We ran r2SCAN+rVV10 on KSn(C2O4)F [P21/c] and found that its energy of exfoliation is 19.5 meV/Å^2, its E_exf is 39 meV atom⁻¹, its single-layer ionization energy (IE) is 5.89 eV and its χ (monolayer) is 2.60 eV.

When VSe2Br2 [P-1, no. 2] is calculated with r2SCAN+rVV10, the energy of exfoliation is 15.4 meV/Å^2, the E_exf is 60 meV atom⁻¹, the single-layer ionization energy (IE) is 5.92 eV and the χ (monolayer) is 4.49 eV.

We ran r2SCAN+rVV10 on NaCl·2H2O [P21/c, no. 14] and found that its energy of exfoliation is 31.4 meV/Å^2, its E_exf is 63 meV atom⁻¹, its exfoliation energy without layer relaxation is 42.7 meV/Å^2, its single-layer ionization energy (IE) is 6.34 eV and its χ (monolayer) is 1.16 eV.

When LaCrC [P4/nmm, no. 129] is calculated with r2SCAN+rVV10, the energy of exfoliation is 98.8 meV/Å^2, the E_exf is 189 meV atom⁻¹, the exfoliation energy relative to a lower-energy bulk stacking is 104.0 meV/Å^2, the monolayer DOS at EF is 1.07 per eV per atom and the Φ_monolayer is 3.65 eV.